DFT results

compound  symmetry  functional  remark  highest Γ-point phonon frequency [cm^-1]
Zn₃Hg₂MgO₆  P3m1, no. 156  MACE-MPA-0+D3(BJ) (machine-learned potential)  without LO-TO splitting  568